According to PET-OMat-S (machine-learned potential), N2WZr (P-6m2, #187) (external pressure of 7.5 GPa) has a volume of 11 Å³ per atom.
At the DFT-PBE level, AgBiO2 (P4mm, #99) (remark: doubtful: the gap is so narrow that the bands may be crossed or inverted) shows a theoretical smallest direct gap of 0.634 eV.
According to PBE+D3(BJ), a sheet of GeAsSe has an ionization energy of 5.6 eV.
At the PET-MAD-S 1.6 (machine-learned potential) level, Ge6V2W (C222, #21) shows a formation energy of 0.0 eV per atom.